DFT results

At the LDA level, CaCu6O8 (space group Fm-3m) shows a DOS within ~0.4 eV of EF of 0.493 states/eV per atom.
At the HSEsol level, Pd2CuAl (space group Pmmm) shows a DOS within ~0.4 eV of EF of 0.224 states/eV per atom.